Simulation summary

According to EAM (force field), CoFe₄Ni₄Pt [Pm] has a volume per atom of 11 Å3/atom. At the MACE-MPA-0 (machine-learned potential) level, CrVP2 [Imm2] shows an E_form of -0.6 eV atom⁻¹.